Calculated properties

DFT-PBE run on pyrite-type platinum diantimonide [Pa-3], (001) face, 6.5-Å-thick slab finished: electron affinity = 4.45 eV